First-principles data

DFT-r2SCAN run on cubic PuSi (No. 216) (remark: not the ground state; without LO-TO splitting) finished: highest-frequency Γ mode without LO–TO splitting = 232 cm⁻¹
PET-OMat-S (machine-learned potential) run on WHfO4 (P213) (remark: without LO-TO splitting) finished: highest-frequency Γ mode without LO–TO splitting = 777 cm⁻¹
PET-OMat-S (machine-learned potential) run on β-Mn2V2O7 (No. 12), (001) biaxial strain, ε = -1.6% (remark: without LO-TO splitting) finished: highest-frequency Γ mode without LO–TO splitting = 854 cm⁻¹
DFT-PBEsol run on tetragonal Zn2AlPN4 (No. 82) (remark: without LO-TO splitting) finished: highest-frequency Γ mode without LO–TO splitting = 880 cm⁻¹
SevenNet-l3i5 (machine-learned potential) run on tetragonal Na2PbF2I4 (No. 139) (remark: without LO-TO splitting) finished: highest-frequency Γ mode without LO–TO splitting = 361 cm⁻¹
DFT-PBEsol run on cubic IrAg7 (No. 225) (remark: without LO-TO splitting) finished: highest-frequency Γ mode without LO–TO splitting = 194 cm⁻¹
MACE-MPA-0 (machine-learned potential) run on monoclinic Ta3SnGe5 (No. 5) (remark: without LO-TO splitting) finished: highest-frequency Γ mode without LO–TO splitting = 232 cm⁻¹
SevenNet-0 (machine-learned potential) run on monoclinic Au2SiTe3 (No. 8) (remark: without LO-TO splitting) finished: highest-frequency Γ mode without LO–TO splitting = 314 cm⁻¹
PET-OMat-S (machine-learned potential) run on tetragonal EuRu2SiP (No. 107) (remark: without LO-TO splitting) finished: highest-frequency Γ mode without LO–TO splitting = 378 cm⁻¹
DFT-PBEsol run on tetragonal TiW2Cu (No. 99) (remark: without LO-TO splitting) finished: highest-frequency Γ mode without LO–TO splitting = 275 cm⁻¹
optPBE-vdW run on hexagonal LiAgGe2 (No. 187) (remark: without LO-TO splitting) finished: highest-frequency Γ mode without LO–TO splitting = 373 cm⁻¹
MACE-MPA-0 (machine-learned potential) run on cubic BaCaY4O8 (No. 216) (remark: without LO-TO splitting) finished: highest-frequency Γ mode without LO–TO splitting = 540 cm⁻¹
PET-OMat-S (machine-learned potential) run on tetragonal Pd5CuCd4 (No. 123) (remark: without LO-TO splitting) finished: highest-frequency Γ mode without LO–TO splitting = 191 cm⁻¹
PET-OMat-S (machine-learned potential) run on cubic Sr2TiOsO6 (No. 225) (remark: without LO-TO splitting) finished: highest-frequency Γ mode without LO–TO splitting = 806 cm⁻¹
SevenNet-0 (machine-learned potential) run on cubic ZrC12 (No. 225), constrained to the ZrB12 lattice (remark: without LO-TO splitting) finished: highest-frequency Γ mode without LO–TO splitting = 1003 cm⁻¹
PET-MAD-S 1.6 (machine-learned potential) run on BaSr2RhO5 (Immm) (remark: without LO-TO splitting) finished: highest-frequency Γ mode without LO–TO splitting = 657 cm⁻¹
DFT-HSE06 run on monoclinic Sc2PdSi2 (No. 12) (remark: without LO-TO splitting) finished: highest-frequency Γ mode without LO–TO splitting = 435 cm⁻¹
CHGNet 0.3.0 (machine-learned potential) run on rhombohedral BaSc2FeO6 (No. 148) (remark: without LO-TO splitting) finished: highest-frequency Γ mode without LO–TO splitting = 548 cm⁻¹
DFT-PBEsol run on V2Ta4C3N3 (P3m1) (remark: without LO-TO splitting) finished: highest-frequency Γ mode without LO–TO splitting = 694 cm⁻¹
DFT-PBEsol run on K2AuGaF6 (C2/m) (remark: without LO-TO splitting) finished: highest-frequency Γ mode without LO–TO splitting = 569 cm⁻¹
PET-OMat-S (machine-learned potential) run on monoclinic TaTi5O12 (No. 12) (remark: without LO-TO splitting) finished: highest-frequency Γ mode without LO–TO splitting = 765 cm⁻¹
MACE-MPA-0+D3(BJ) (machine-learned potential) run on C10Br8N2 (P21/c), at 1 GPa (remark: without LO-TO splitting) finished: highest-frequency Γ mode without LO–TO splitting = 2027 cm⁻¹
PET-OMat-S (machine-learned potential) run on monoclinic Cu4Rh2NiAl7 (No. 12) (remark: without LO-TO splitting) finished: highest-frequency Γ mode without LO–TO splitting = 330 cm⁻¹
PET-OMat-S (machine-learned potential) run on hexagonal TaZn3 (No. 187) (remark: without LO-TO splitting) finished: highest-frequency Γ mode without LO–TO splitting = 210 cm⁻¹
PET-MAD-S 1.6 (machine-learned potential) run on monoclinic K2PbSnGeTe4 (No. 8) (remark: without LO-TO splitting) finished: highest-frequency Γ mode without LO–TO splitting = 187 cm⁻¹
MACE-MPA-0 (machine-learned potential) run on tetragonal Ag2HgSbTe4 (No. 121) (remark: without LO-TO splitting) finished: highest-frequency Γ mode without LO–TO splitting = 131 cm⁻¹
MACE-MPA-0+D3(BJ) (machine-learned potential) run on LuNbO4 (I41/amd) (remark: without LO-TO splitting) finished: highest-frequency Γ mode without LO–TO splitting = 900 cm⁻¹
DFT-PBEsol run on Lu3NbO7 (Pnma) (remark: without LO-TO splitting) finished: highest-frequency Γ mode without LO–TO splitting = 898 cm⁻¹
PET-MAD-S 1.6 (machine-learned potential) run on In2SnF6 (Fm-3m) (remark: without LO-TO splitting) finished: highest-frequency Γ mode without LO–TO splitting = 556 cm⁻¹
Stillinger-Weber (force field) run on Cd5Hg2Se7 (R3m) (remark: without LO-TO splitting) finished: highest-frequency Γ mode without LO–TO splitting = 258 cm⁻¹
SevenNet-l3i5 (machine-learned potential) run on cubic WAu (No. 221) (remark: without LO-TO splitting) finished: highest-frequency Γ mode without LO–TO splitting = 133 cm⁻¹
rVV10 run on trigonal TiWMoSe6 (No. 156) (remark: without LO-TO splitting) finished: highest-frequency Γ mode without LO–TO splitting = 317 cm⁻¹